Task: estimate the r2SCAN result for BaMgSi (Pnma).
Answer: G_Hill 23.27 GPa, isotropic Young's modulus in the Voigt–Reuss–Hill (VRH) scheme 57.38 GPa, isotropic Poisson ratio (VRH) 0.233, polycrystalline longitudinal elastic wave velocity vl 4.204 km s⁻¹, transverse wave speed cT in a polycrystalline solid 2.481 km s⁻¹ and Debye temperature ΘD from the average sound velocity 270.2 K

Q: What does PBEsol give for Li at the Bi position (Li_Bi) (site 2 of 2) in triclinic BiTaO₄ (1 in 4)?
A: The energy of substitution is 1.68 eV.

Q: What does PBEsol+U give for Te at the Br position (Te_Br) (5-fold site) in K₂NiBr₅ (I4mm) (1 in 20) (remark: doubtful: the moment doesn't fit the electron count, so bands are partly filled on this k-mesh)?
A: The net μ_spin per cell is 3.457 Bohr magnetons and the maximum local spin moment is 1.257 Bohr magnetons.

Task: estimate the PBEsol result for the neutral Ti vacancy (V_Ti) in TiRu₃O₈ (P2/m) (48-atom cell, from the pure elements).
Answer: formation enthalpy 9.28 eV

Q: What does PBEsol give for LuSc₃HfN₄ (Cm)?
A: The N(E) within ~0.4 eV of EF is 0.313 states/eV per atom and the energy of mixing ΔE_mix (reference states: Sc₄HfN₄ and Lu₄HfN₄, both in space group I4/m) is 11.45 meV/atom.

Q: What does r2SCAN+SOC give for Nb substituting for Sc (site 2 of 2) in Sc8GeAs5 (I-4) (1 in 16)?
A: The N(E) within ~0.4 eV of EF is 0.763 states/eV per atom.

Task: estimate the PBEsol result for neutral antisite Ag on the Ga sublattice (Ag_Ga) in Ba₄Ag₂Ga (R-3m) (28-atom cell).
Answer: N(E) within ~0.4 eV of EF 0.833 states/eV per atom

Task: estimate the r2SCAN50 result for K4AsP3H4 (P1).
Answer: calculated band-gap energy 4.82 eV

Q: What does LDA give for a Bi₃AsS₃(010) slab (P2₁/m) (4.1 Å film)?
A: The calculated min. direct gap is 0.876 eV.

Q: What does SevenNet-l3i5 (machine-learned potential) give for Zr₅TaGe₄ (P4/m)?
A: The ΔEf is -0.77 eV/atom.

Q: What does WC give for In at the Al position (In_Al) (4-fold site) in CaPtAl₄ (P2₁/m) (1 in 16) (remark: doubtful: it includes the strain energy of another functional's geometry)?
A: The energy of substitution is 0.69 eV.

Q: What does r2SCAN+rVV10 give for a substitutional Pd atom (Pd_W) (12-fold site) in beta-W (1 in 32)?
A: The N(E) within ~0.4 eV of EF is 0.441 states/eV per atom.

Task: estimate the HISS+SOC result for the (010) surface of Y2IrNi (P21/m) (6.1 Å film) (remark: doubtful: it includes the strain energy of another functional's geometry).
Answer: E_surf 1.47 J/m2

Task: estimate the vdW-DF-cx result for a Ba₂SrAg(100) slab (Pnma) (12.7 Å film).
Answer: vacuum work function 0.99 eV

Q: What does HSE06 give for Y₄Co₃NiSn₂ (Cm) (remark: doubtful: it includes the strain energy of another functional's geometry)?
A: The energy of mixing ΔE_mix (reference states: Y₂Ni₂Sn and Y₂Co₂Sn, both in space group Cmmm) is -43.45 meV/atom.

Q: What does BLYP give for V₃S₄ (C2/m)?
A: The ΔEf is -1.02 eV/atom.